Compound & Functional & Remark & Result \\
\hline
Os(0001) on Ca-ended CaTiO3(010) (orthorhombic perovskite structure) & r2SCAN+rVV10 & this method failed a lab check: a work of adhesion's change between two substrates & work of separation 1.07 J/m²; work of adhesion (at most twice the metal's surface energy) 1.07 J/m²; contact angle 135 degrees \\
Li$_2$CN$_2$(213) covered by Ta$_2$Ni(211) & r2SCAN+rVV10 & this method failed a lab check: work of separation & work of separation 1.99 J/m² \\
Mg$_3$Sb$_2$(0001) covered by Gd$_3$BiO$_3$(100) & r2SCAN+rVV10 & - & work of separation 1.18 J/m²; shortest distance across 1.96 Å; interface dipole -0.0558 eV \\
cubic BN(110) covered by ScPdSb(110) & r2SCAN+rVV10 & - & work of separation 1.28 J/m²; shortest distance across 2.16 Å; interface dipole -0.706 eV \\